{"compound": "Ni2Co2MgY", "space_group": "Imm2", "method": "DFT-r2SCAN", "net magnetic moment μ [Bohr magnetons per atom]": 0.56}
{"compound": "distorted perovskite strontium hafnium sulfide", "method": "DFT-r2SCAN", "net magnetic moment μ [Bohr magnetons per atom]": 0.00}